First-principles data

At the r²SCAN level, BiCsO₂ [C2/c, #15] shows a density ρ of 6.32 g/cc, an energy above the lowest-energy combination of other phases of -16 meV/atom and a cohesive energy of the solid of 3.62 eV/atom.